First-principles data

A neutral Ni vacancy in Ni2Cu7 [P-31m] (27-atom cell) was studied in r2SCAN, where its mean radial displacement of the defect's first coordination shell (positive outward) equals -0.014 Å and its maximum host-atom displacement Δr<sub>max</sub> equals 0.042 Å.

Within PET-OMat-S+D3(BJ) (machine-learned potential), CuAgZn4Al2Se8 [Cm] is found to have a polycrystalline transverse sound velocity of 2.066 km s⁻¹ and an elastic Debye temperature θ<sub>D</sub> of 243.4 K.

monoclinic Ag<sub>3</sub>InGa<sub>2</sub>Se<sub>6</sub> [C2/m, #12] was studied in PET-OMAD-S (machine-learned potential), where its bulk modulus B equals 72 GPa.

Within HSE06+D3(BJ), Sb-site Hg in rhombohedral Sb<sub>2</sub>Se<sub>2</sub>Te [R-3m, #166] (1-in-14 replacement) is found to have a theoretical maximum gap around the Fermi energy of 0.610 eV and a theoretical highest occupied to lowest unoccupied eigenvalue gap of 0.000 eV.

A sheet of Sn4GeSe10 [C2/m] (1 layer) was studied in HSE06+D3, where its electron affinity χ equals 5.20 eV.

tetragonal Cd<sub>2</sub>SnS<sub>4</sub> [I-4, #82] was studied in r2SCAN, where its orientationally averaged effective hole mass (harmonic average) equals 0.502 m₀.

Ni-site Fe in tetragonal NiIn<sub>2</sub>Te<sub>4</sub> [I-4, #82] (1-in-5 replacement) was studied in HSE06, where its density of states N(E) averaged over approximately E<sub>F</sub> ± 0.4 eV equals 0.010 states/eV per atom, its total spin magnetic moment of the cell equals 12 Bohr magnetons and its largest local magnetic moment (spin contribution) equals 3.632 Bohr magnetons.

Within r2SCAN, orthorhombic CuInTe<sub>2</sub>(1 0 0) surface [Pmn2<sub>1</sub>, #31] (film thickness 4.4 Å) is found to have an electron affinity χ of 3.90 eV.

Within r2SCAN, orthorhombic C<sub>2</sub>Sn<sub>5</sub>Pb [Pmm2, #25] is found to have a volume of 25.7 Å³/atom.

Within GAM, monoclinic Hg<sub>7</sub>ZnAsTe<sub>7</sub> [Cm, #8] (intermediate pair) (remark: doubtful: it includes the strain energy of another functional's geometry) is found to have a pair interaction energy E<sub>int</sub> (negative values indicate attraction) of 0.146 eV.

A (110) surface slab of Mg<sub>3</sub>Zn<sub>2</sub>In (slab thickness of about 9 Å, indexed in the ordered cell, Mg atoms nearest the surface replaced with Ag) was studied in HSE06, where its theoretical bandgap energy equals 0.00 eV.

Within MACE-MPA-0 (machine-learned potential), rhombohedral TaCo<sub>2</sub>Ni [R-3m, #166] is found to have an E<sub>f</sub> of -0.29 eV per atom.